Formula	Space group	System	Theory	Remark	Result
AgCa2O6At	R3, rhombohedral	tellurium dopant on an astatine site, 1 out of 4	DFT (PBEsol)	-	calculated widest gap near the Fermi level 1.867 eV; calculated gap between filled and empty levels 0.000 eV
ZrAg2K2Te4	C222, orthorhombic	vanadium dopant on a zirconium site, 1 out of 4	HSE06 hybrid DFT	-	calculated widest gap near the Fermi level 1.296 eV; calculated gap between filled and empty levels 1.296 eV; net spin moment of the cell 1 μB; largest spin moment on one atom 1.431 μB
SnSb2Te4	R-3m, rhombohedral	gallium dopant on a tin site, Ga doping level: 25%	HSE06 hybrid DFT	-	calculated widest gap near the Fermi level 0.381 eV; calculated gap between filled and empty levels 0.000 eV
Ag2ZnSiO4	Pc	Pb substituting for Si, 1 in 4	HSE06 hybrid DFT	doubtful	calculated widest gap near the Fermi level 1.515 eV